First-principles data

CaF2 (Pnma); r²SCAN; shear modulus: 36 GPa; Young's modulus: 95 GPa; vs measured: CaF2 (Fm-3m): Young's modulus 110 GPa (295.5 K, Hill average of single-crystal constants); CaF2 (cubic, Fm-3m): shear modulus 42 GPa (polycrystal, 293 K)
LiCaCuSnS4 (I-4); r2SCAN+rVV10; volume: 21.5 Å³ per atom